First-principles data

Formula, Symmetry, Case, Theory, Remark, Isotropic ⁷³Ge hyperfine constant [MHz], Anisotropic ⁷³Ge hyperfine coupling constant b (A∥ = a + 2b) [MHz]
zinc-blende SiGe, F-43m, "substitutional Cu on the Si site, an ordered alloy, charge -2, spin 1/2, about Cs symmetry, nucleus: Ge with 1 Cu at 2.32 Å and 3 Si at 2.37 to 2.42 Å, 3.72 Å from the atom with the most spin, mean of 2 alike", DD-PBE0 on HSE06 geometries, the isotropic part lacks core polarization, -22.8, -2.91